{"formula": "chlorinated m-HfO2(-111) (2.3 terminal Cl/nm², 6.9 bridging Cl/nm²)", "case": "reaction Cl* + MoO2Cl2 → MoO2Cl3* (bound by one of its O in the place of that Cl), 1.31 nm² cell", "xc": "rev-vdW-DF2//r2SCAN+rVV10", "remark": "not checked against measurements; includes the strain of a crowded layer", "reaction energy from the separated reactants to the adsorbed products [eV]": -0.34}